a slab model of the orthorhombic Pca21 HfO2 (111) surface (free-standing, 5 cation layers) (polar axis [001], H2O-covered surfaces (3 H2O/45 Å² each)) was studied in r2SCAN+rVV10 (remark: this method missed its lab check; includes the effect of the field from its faces' net charge), where its total-energy change on adsorption per H2O added to the pristine slab (negative if stabilizing) equals -1.492 eV.
Within r2SCAN+rVV10, a rutile (100) TiO2/GeO2 SL (1 and 1 cation planes in turn, stress-free, space group Cmmm, the ideal rutile cell's axes) (remark: not checked against measurements) is found to have a unit-cell dimension a of 4.517 Å, a lattice parameter b of 4.517 Å, a c-axis lattice constant of 2.895 Å, a cell volume per formula unit of 29.53 Å^3 and a largest cell-angle deviation Δθ_max from 90° of 0.3 deg.
An O atom (bonded to 2 In and 2 Zn; 3.30 Å from the defect) at interstitial H (charge -1; as H on metal; nearest metals In at 1.9 Å, In at 1.9 Å, Zn at 2.8 Å, Zn at 2.9 Å and In at 3.1 Å) in amorphous In-Zn oxide (In:Zn = 5:1) was studied in r²SCAN (remark: such values missed their lab check; a learned potential made the glass; usually not the lowest form at this charge; includes a lasting rearrangement of the glass), where its ¹⁷O NMR quadrupolar coupling parameter C_Q equals -1.73 MHz and its EFG tensor asymmetry equals 0.74.
the reaction Mo(CH3C(CH2)(CH3)N)((CH3)3CN)Cl2* → Mo((CH3)3CN)Cl2* + CH3C(CH2)(CH3)N* on Mo(110) was studied in optB88-vdW//rev-vdW-DF2 (remark: the same calculation in rev-vdW-DF2 missed its lab check; the barrier may be far too high, as the path may not begin at the reactant's lowest pose; further bonds break past the saddle), where its forward barrier E_a,fwd, referenced to the adsorbed reactant equals 0.61 eV.
S migration by the interstitial mechanism in zinc-blende SiGe [F-43m] (an ordered alloy, path: the lowest for long-range travel, charge 0) was studied in GGA-PBEsol (remark: a rival form or path lies close; not checked against measurements), where its lowest principal value of the elastic dipole difference, saddle point minus orientation-averaged ground state (positive = expansive) equals -7.9 eV, its second-largest eigenvalue of the migration dipole tensor P_sad − ⟨P_gs⟩, ground state averaged over its orientations, positive sign for dilation equals -2.2 eV and its largest principal value of the saddle-point elastic dipole tensor relative to the orientationally averaged ground-state dipole tensor (positive for lattice expansion) equals 10.1 eV.
tetragonal Be2Ta3 [P4/mbm] ((101) single crystal, transport along [010], fully diffuse surface scattering (p = 0)) was studied in r2SCAN + a Boltzmann size-effect model (remark: not checked against measurements; its bulk resistivity comes from a calculation that missed its lab check; the phonons aren't converged), where its ρ(295 K) of a square wire, w = h = 5 nm equals 65.4 μΩ-cm, its ρ(295 K) of a square wire, w = h = 10 nm equals 51.2 μΩ-cm and its ρ(295 K) of a square wire, w = h = 20 nm equals 44.4 μΩ-cm.
Within one-shot HSE06 on r2SCAN+rVV10 orbitals and geometries, a free-standing ZrO2 slab (parent phase: tetragonal P42/nmc, orientation: (001), cation layers: 6) (orientation given for a 3.6 × 3.6 × 5.2 Å bulk cell, top and bottom each with 2 × (O exchanged for 2 F) per 26 Å²) (remark: not checked against measurements; it may have no barrier to the lower form; only metastable; the k-mesh can miss a band edge) is found to have an E_vac − E_CBM(bulk) at the surface with the higher vacuum level of 3.64 eV and an electron affinity (EA) based on the bulk conduction band edge, on the side where the vacuum level is lower of 3.62 eV.
Within r2SCAN+rVV10, w-AlN:Y with Y at 33.3% of cation sites ((0001) film, ε_xx = ε_yy = +3%, single SQS cell (Al32Y16N48), single ferroelectric domain) (remark: not checked against measurements) is found to have an elastic tensor component C11 of 231 GPa, an elastic tensor component C12 of 112 GPa, an elastic tensor component C13 of 111 GPa, an elastic tensor component C33 of 199 GPa and an elastic tensor component C44 of 94 GPa.
Within r²SCAN, the nitrogen–hydrogen complex (N_O–H_i) in monoclinic gallium oxide (charge 0, at a 3-fold site of O, Cs symmetry, local vibrational mode: the highest of 3, mainly a stretch of N-H) is found to have a deuterium isotopic shift Δν in the harmonic approximation (D substituted for the defect H) of -866.7 cm^-1, a harmonic H/D frequency ratio with the defect's H replaced by D of 1.371 and a change in harmonic vibrational frequency on ¹⁵N labelling of the ¹⁴N atom of the defect of -6.6 cm^-1.
A Cl atom (in ClGa; bonded to Ga) of reacted GaCl3 (split into ClGa (on Ru) and 2 × Cl (on Al and Ru)) on bare RuAl(110) (coverage 1.00 per nm²) was studied in r2SCAN on r2SCAN+rVV10 geometries (remark: other products may be lower; a charge-transfer final state, so the main line may lie higher), where its atoms-in-molecules (AIM) charge on Cl with the core vacancy present and its charge counted equals 0.05 e and its core-hole-induced increase in the adsorbate's Bader electron count (overestimates CT) equals 0.80.
A surface N atom (bonded to 3 Ga; level with the surface's top heavy atom; one of 6 alike) of GaN(10-10) (clean surface) was studied in PBEsol ΔSCF on r2SCAN+rVV10 geometries (remark: its lab check passed, but had no case like this), where its N 1s XPS binding energy on the vacuum scale with single-line experimental calibration equals 401.29 eV and its binding energy offset of the nitrogen 1s photoemission peak from the substrate's own peak equals -0.79 eV.
the aqueous conversion of [Ni(C3H2O4)(OH)(H2O)3]⁻ (octahedral, triplet, ligand bound by 2 carboxyl O) to [Ni(C3H2O4)(OH)(H2O)2]⁻ (square pyramidal, triplet, ligand bound by 2 carboxyl O) (balanced by liquid water; ligand, in any protonation state: malonate) was studied in ωB97M-V/SMD//B3LYP-D4 with no outer waters (remark: not checked against measurements), where its standard Gibbs free energy change at 25 °C equals 7.5 kJ mol⁻¹.
Within ωB97X-D3(BJ), the transition state for the gas-phase ligand-exchange reaction GeH4 + Zn(C2H5)2 → GeH3CH2CH3 + ZnH(C2H5) (on the singlet surface) is found to have a length of the forming Zn–H bond of 1.65 Å and a Mayer bond order of the forming Zn-H bond of 0.59.
near-interface Fe_Ga in an a-Al2O3/a-InGaZnO4 stack (2.3 Å from interface 1 on the amorphous InGaZnO4 side) was studied in HSE (remark: one site in one model; shallow levels aren't counted), where its equilibrium charge state for E_F = E_VBM of a-InGaZnO4 equals 2 e and its charge state of lowest formation energy at the conduction band minimum of amorphous InGaZnO4 equals 0.00 e.
Within r2SCAN + Boltzmann transport with a constant mean free path, hexagonal RuZrAs (at the r2SCAN equilibrium geometry) (remark: not checked against measurements) is found to have an orbital magnetoresistance with the field perpendicular to the current (three-axis average, field × mean free path = 100 T nm) of 2.7 %, an orbital magnetoresistance with the field perpendicular to the current (three-axis average, field × mean free path = 1000 T nm) of 59 %, an ordinary (orbital) longitudinal magnetoresistance averaged over three axes at a field–mean-free-path product of 100 T nm of 1.4 % and an ordinary (orbital) longitudinal magnetoresistance averaged over three axes at a field–mean-free-path product of 1000 T nm of 29 %.
Within HSE06 ΔSCF on r2SCAN geometries, a Zn atom (neighbours O at 1.93, 1.97 and 1.99 Å; H at 1.60 Å; nearest metal In at 2.82 Å; 1.6 Å from the defect) at interstitial H (charge -1; as H on metal; nearest metals Zn at 1.6 Å, In at 2.0 Å, Zn at 2.3 Å, Zn at 2.8 Å and In at 3.3 Å) in non-crystalline In-Zn oxide of metal composition In:Zn = 1:2 (remark: not checked against measurements; a learned potential made the glass; usually not the lowest form at this charge; without the cell's charged background, about 0.2 eV higher per unit of positive charge) is found to have a zinc 2p core-level binding energy minus its mean value in the film without defects of -0.02 eV.